At the r2SCAN meta-GGA level, V3CoRu2 (space group P4/mmm) shows an absorption cross section per particle volume (C_abs/V) for a small sphere immersed in water, 400 to 700 nm of 6.5 μm²/μm³ and an absorption cross section per particle volume (C_abs/V) for a small sphere immersed in water, 700 to 1350 nm of 3.1 μm²/μm³.

According to r2SCAN meta-GGA, Sr2Pt3GaSi4 (space group P-4m2) has an absorption cross section per particle volume (C_abs/V) for a small sphere immersed in water, 400 to 700 nm of 25 μm²/μm³ and an absorption cross section per particle volume (C_abs/V) for a small sphere immersed in water, 700 to 1350 nm of 5.7 μm²/μm³.

According to r2SCAN meta-GGA, MgAl2 (space group Fd-3m) has an absorption cross section per particle volume (C_abs/V) for a small sphere immersed in water, 400 to 700 nm of 4.6 μm²/μm³ and an absorption cross section per particle volume (C_abs/V) for a small sphere immersed in water, 700 to 1350 nm of 1.6 μm²/μm³.

At the r2SCAN meta-GGA level, SrMg2Au2 (space group P4/mmm) shows an absorption cross section per particle volume (C_abs/V) for a small sphere immersed in water, 400 to 700 nm of 32 μm²/μm³ and an absorption cross section per particle volume (C_abs/V) for a small sphere immersed in water, 700 to 1350 nm of 2.5 μm²/μm³.

According to r2SCAN meta-GGA, ordered YSe0.2S0.8 (space group C2/m) has an absorption cross section per particle volume (C_abs/V) for a small sphere immersed in water, 400 to 700 nm of 63 μm²/μm³ and an absorption cross section per particle volume (C_abs/V) for a small sphere immersed in water, 700 to 1350 nm of 3.1 μm²/μm³.

According to r2SCAN meta-GGA, Y2GaAl (space group Fm-3m) has an absorption cross section per particle volume (C_abs/V) for a small sphere immersed in water, 400 to 700 nm of 11 μm²/μm³ and an absorption cross section per particle volume (C_abs/V) for a small sphere immersed in water, 700 to 1350 nm of 2.8 μm²/μm³.

At the r2SCAN meta-GGA level, Sr2Mg3 (space group Cmce) shows an absorption cross section per particle volume (C_abs/V) for a small sphere immersed in water, 400 to 700 nm of 43 μm²/μm³ and an absorption cross section per particle volume (C_abs/V) for a small sphere immersed in water, 700 to 1350 nm of 3.9 μm²/μm³.

At the r2SCAN meta-GGA level, YZrAu4Zn2 (space group P4/mmm) shows an absorption cross section per particle volume (C_abs/V) for a small sphere immersed in water, 400 to 700 nm of 22 μm²/μm³ and an absorption cross section per particle volume (C_abs/V) for a small sphere immersed in water, 700 to 1350 nm of 5.7 μm²/μm³.

At the r2SCAN meta-GGA level, Pt3Ga2Sb (space group Cmcm) shows an absorption cross section per particle volume (C_abs/V) for a small sphere immersed in water, 400 to 700 nm of 17 μm²/μm³ and an absorption cross section per particle volume (C_abs/V) for a small sphere immersed in water, 700 to 1350 nm of 6.1 μm²/μm³.

At the r2SCAN meta-GGA level, Ta2MoRh (space group P4/mmm) shows an absorption cross section per particle volume (C_abs/V) for a small sphere immersed in water, 400 to 700 nm of 9.9 μm²/μm³ and an absorption cross section per particle volume (C_abs/V) for a small sphere immersed in water, 700 to 1350 nm of 3.7 μm²/μm³.

At the r2SCAN meta-GGA level, Y2Ni3Ge (space group P63/mmc) shows an absorption cross section per particle volume (C_abs/V) for a small sphere immersed in water, 400 to 700 nm of 15 μm²/μm³ and an absorption cross section per particle volume (C_abs/V) for a small sphere immersed in water, 700 to 1350 nm of 4.7 μm²/μm³.

At the r2SCAN meta-GGA level, La4NiZn3 (space group P4/mmm) shows an absorption cross section per particle volume (C_abs/V) for a small sphere immersed in water, 400 to 700 nm of 19 μm²/μm³ and an absorption cross section per particle volume (C_abs/V) for a small sphere immersed in water, 700 to 1350 nm of 5.7 μm²/μm³.

At the r2SCAN meta-GGA level, MgPd4Ga3 (space group R3) shows an absorption cross section per particle volume (C_abs/V) for a small sphere immersed in water, 400 to 700 nm of 19 μm²/μm³ and an absorption cross section per particle volume (C_abs/V) for a small sphere immersed in water, 700 to 1350 nm of 6.4 μm²/μm³.

At the r2SCAN meta-GGA level, TaPd2 (space group Immm) shows an absorption cross section per particle volume (C_abs/V) for a small sphere immersed in water, 400 to 700 nm of 11 μm²/μm³ and an absorption cross section per particle volume (C_abs/V) for a small sphere immersed in water, 700 to 1350 nm of 5.4 μm²/μm³.

At the r2SCAN meta-GGA level, Ag2Ga5Al4 (space group C2/m) shows an absorption cross section per particle volume (C_abs/V) for a small sphere immersed in water, 400 to 700 nm of 3.9 μm²/μm³ and an absorption cross section per particle volume (C_abs/V) for a small sphere immersed in water, 700 to 1350 nm of 1.1 μm²/μm³.

At the r2SCAN meta-GGA level, Li23Sr6 (space group Fm-3m) shows an absorption cross section per particle volume (C_abs/V) for a small sphere immersed in water, 400 to 700 nm of 121 μm²/μm³ and an absorption cross section per particle volume (C_abs/V) for a small sphere immersed in water, 700 to 1350 nm of 2.1 μm²/μm³.

At the r2SCAN meta-GGA level, LaHfRh (space group P4/nmm) shows an absorption cross section per particle volume (C_abs/V) for a small sphere immersed in water, 400 to 700 nm of 14 μm²/μm³ and an absorption cross section per particle volume (C_abs/V) for a small sphere immersed in water, 700 to 1350 nm of 6.5 μm²/μm³.

According to r2SCAN meta-GGA, Sr2Zn6Sn3 (space group P-62m) has an absorption cross section per particle volume (C_abs/V) for a small sphere immersed in water, 400 to 700 nm of 9.2 μm²/μm³ and an absorption cross section per particle volume (C_abs/V) for a small sphere immersed in water, 700 to 1350 nm of 3.6 μm²/μm³.

According to r2SCAN meta-GGA, LiWPt6 (space group P4/mmm) has an absorption cross section per particle volume (C_abs/V) for a small sphere immersed in water, 400 to 700 nm of 7.4 μm²/μm³ and an absorption cross section per particle volume (C_abs/V) for a small sphere immersed in water, 700 to 1350 nm of 2.8 μm²/μm³.

At the r2SCAN meta-GGA level, Sc3Pt2Ga (space group P4/mmm) shows an absorption cross section per particle volume (C_abs/V) for a small sphere immersed in water, 400 to 700 nm of 24 μm²/μm³ and an absorption cross section per particle volume (C_abs/V) for a small sphere immersed in water, 700 to 1350 nm of 5.7 μm²/μm³.

According to r2SCAN meta-GGA, BaPdZn (space group P63/mmc) has an absorption cross section per particle volume (C_abs/V) for a small sphere immersed in water, 400 to 700 nm of 26 μm²/μm³ and an absorption cross section per particle volume (C_abs/V) for a small sphere immersed in water, 700 to 1350 nm of 7.6 μm²/μm³.

According to r2SCAN meta-GGA, NiPd3Si4 (space group P21/m) has an absorption cross section per particle volume (C_abs/V) for a small sphere immersed in water, 400 to 700 nm of 14 μm²/μm³ and an absorption cross section per particle volume (C_abs/V) for a small sphere immersed in water, 700 to 1350 nm of 7.8 μm²/μm³.

At the r2SCAN+rVV10 level, CsK2Ag2Cl7 (space group I4/mmm) shows an absorption cross section per particle volume (C_abs/V) for a small sphere immersed in water, 400 to 700 nm of 8.4 μm²/μm³ and an absorption cross section per particle volume (C_abs/V) for a small sphere immersed in water, 700 to 1350 nm of 40 μm²/μm³.

According to r2SCAN meta-GGA, Ba3Pt8Ag (space group R3m) has an absorption cross section per particle volume (C_abs/V) for a small sphere immersed in water, 400 to 700 nm of 17 μm²/μm³ and an absorption cross section per particle volume (C_abs/V) for a small sphere immersed in water, 700 to 1350 nm of 5.8 μm²/μm³.

At the r2SCAN+rVV10 level, CaBi (space group P4/mmm) shows an absorption cross section per particle volume (C_abs/V) for a small sphere immersed in water, 400 to 700 nm of 33 μm²/μm³ and an absorption cross section per particle volume (C_abs/V) for a small sphere immersed in water, 700 to 1350 nm of 1.1 μm²/μm³.

According to r2SCAN meta-GGA, YbHfRh2 (space group P4/mmm) has an absorption cross section per particle volume (C_abs/V) for a small sphere immersed in water, 400 to 700 nm of 21 μm²/μm³ and an absorption cross section per particle volume (C_abs/V) for a small sphere immersed in water, 700 to 1350 nm of 6.2 μm²/μm³.

According to r2SCAN meta-GGA, ScNiSn3 (space group Cmmm) has an absorption cross section per particle volume (C_abs/V) for a small sphere immersed in water, 400 to 700 nm of 13 μm²/μm³ and an absorption cross section per particle volume (C_abs/V) for a small sphere immersed in water, 700 to 1350 nm of 3.7 μm²/μm³.

According to r2SCAN meta-GGA, Ba2Pt4InGa3 (space group P-4m2) has an absorption cross section per particle volume (C_abs/V) for a small sphere immersed in water, 400 to 700 nm of 26 μm²/μm³ and an absorption cross section per particle volume (C_abs/V) for a small sphere immersed in water, 700 to 1350 nm of 5.7 μm²/μm³.

According to r2SCAN meta-GGA, YRhGa (space group Pnma) has an absorption cross section per particle volume (C_abs/V) for a small sphere immersed in water, 400 to 700 nm of 17 μm²/μm³ and an absorption cross section per particle volume (C_abs/V) for a small sphere immersed in water, 700 to 1350 nm of 5.3 μm²/μm³.

According to r2SCAN meta-GGA, Sr2AgZn3 (space group Imm2) has an absorption cross section per particle volume (C_abs/V) for a small sphere immersed in water, 400 to 700 nm of 33 μm²/μm³ and an absorption cross section per particle volume (C_abs/V) for a small sphere immersed in water, 700 to 1350 nm of 6.9 μm²/μm³.

According to r2SCAN meta-GGA, Sc3NiRh (space group P21/m) has an absorption cross section per particle volume (C_abs/V) for a small sphere immersed in water, 400 to 700 nm of 16 μm²/μm³ and an absorption cross section per particle volume (C_abs/V) for a small sphere immersed in water, 700 to 1350 nm of 5.7 μm²/μm³.

According to r2SCAN meta-GGA, ZrNi3P2 (space group C2/m) has an absorption cross section per particle volume (C_abs/V) for a small sphere immersed in water, 400 to 700 nm of 14 μm²/μm³ and an absorption cross section per particle volume (C_abs/V) for a small sphere immersed in water, 700 to 1350 nm of 5.8 μm²/μm³.